Calculated properties

Ca2RuGaN (#123) by DFT (r2SCAN) → ħω_p 4.65 eV, Fermi velocity v_F (rms) 7.69 ×10⁵ m/s, ρ_0λ product 17.7 ×10⁻¹⁶ Ω m², minimum plasma energy ħω_p 4.22 eV, maximum plasma frequency 4.85 eV, product of resistivity and electron mean free path along the most favourable axis 16.4 ×10⁻¹⁶ Ω m²
La2Zn5Si3 (P4mm) by DFT (r2SCAN) → ħω_p 2.93 eV, Fermi velocity v_F (rms) 5.58 ×10⁵ m/s, ρ_0λ product 34.1 ×10⁻¹⁶ Ω m², minimum plasma energy ħω_p 2.45 eV, maximum plasma frequency 3.14 eV, product of resistivity and electron mean free path along the most favourable axis 30.7 ×10⁻¹⁶ Ω m²